Computed values

Task: estimate the HSE06 hybrid DFT result for a (100)-oriented tetragonal In5Ni2Zr surface [I4/mmm] (6.5 Å film).
Answer: work function Φ 4.3 eV

Q: What does r2SCAN meta-GGA give for a gold substitutional on silver (Au_Ag) in hexagonal AgPt3 [P-6m2] (1 in 9)?
A: The a is 2.761 angstrom, the lattice parameter c is 9.514 angstrom, the avg. dopant–NN distance (12 neighbors) is 2.826 angstrom and the relative variation of the volume per atom is 0.104 %.